LDA gives a (010)-oriented TaNSe surface [P2_1/c] (5.7 Å film) a surface energy γ of 1.13 J m⁻².
r²SCAN+rVV10 gives the (11-20) surface of IrCu [R-3m] (8.0 Å film) (remark: doubtful: it includes the strain energy of another functional's geometry) a surface energy γ of 2.81 J m⁻².